Computed values

Compound & Space group & System & Method & Remark & Result \\
\hline
BiPdSe & P213 & - & r2SCAN & - & formation energy -0.4 eV per atom \\
Mn3Pd3Au2 & Cmmm & - & r2SCAN & - & bulk modulus 144 GPa \\
GaPSe2S2 & C2 & (20-1) surface & r2SCAN+rVV10 & - & surface energy 0.5 J/m² \\
MgZnO2 & R-3m & bands: hse06, direction: fastest, kelvin: 300, field: 300, length: 50 & ensemble Monte Carlo (on r2SCAN's valleys corrected by HSE06) & still rising where the simulation ends & maximum drift velocity of electrons 2.57 10⁷ cm/s \\
monoclinic Nb$_2$PtTe$_6$ & C2/m & spin-orbit: if heavy & the Boltzmann equation for a metal (on r2SCAN's electron-phonon coupling, with PBEsol's spin-orbit correction) & - & phonon-limited resistivity at 300 K in r2SCAN, with any correction for spin-orbit coupling 141.58 μΩ cm; phonon-limited resistivity at 300 K along the best direction 71.30 μΩ cm; ratio of the highest to the lowest resistivity by direction 5.62; mean free path of electrons at 300 K in r2SCAN, with any correction for spin-orbit coupling 3.5 nm; Drude lifetime of the electrons at 300 K in r2SCAN, with any correction for spin-orbit coupling 8.5 fs; resistivity at 300 K of a square wire 8 nm wide in r2SCAN, with any correction for spin-orbit coupling 87.3 μΩ cm \\
Tl2SiSe3 & P-1 & - & r2SCAN+rVV10 & - & volume 29 Å³ per atom \\
La4In2O & I4/mmm & (112) surface & PBEsol & - & surface energy 0.8 J/m² \\
Bi2ZnSr & I4/mmm & (118) slab & PBEsol & - & surface energy 0.6 J/m² \\
hexagonal Hf$_3$Nb$_2$Ga$_3$ & P6$_3$/mcm & - & r2SCAN & - & shear modulus 91 GPa; Young's modulus 227 GPa \\
trigonal Fe$_2$Co$_3$Ga & P$\bar{3}$m1 & - & PBEsol & - & bulk modulus 214 GPa \\
Ag2HgGeTe4 & I-4 & - & HSE06 & - & calculated band gap 0.5 eV \\
chalcopyrite magnesium silicon diphosphide & I$\bar{4}$2d & - & BSE on r2SCAN & - & linear dichroism of the P K edge 0.07 Mb; depth of the P K edge's first peak under the conduction band by the Bethe-Salpeter equation -0.4 eV \\